DFT results

* Pd$_{8}$Zr (Immm, #71): r²SCAN density of states within about 0.4 eV of the Fermi energy 0.822 states/eV per atom
* IrCuZnGa (I-4m2), (100) surface, 5.7 Å film: HSE12 calculated energy band gap 0.00 eV
* Cu$_{5}$Sb (C2/m, #12), bismuth substitutional on antimony (BiSb), 1 in 6: PET-OMAD-S (machine-learned potential) ΔE$_{sub}$ 0.63 eV
* GeC (P3m1, #156), gallium substitutional on germanium (GaGe) (site 5 of 5), 1 in 15: GGA-PBEsol ΔE$_{sub}$ 1.10 eV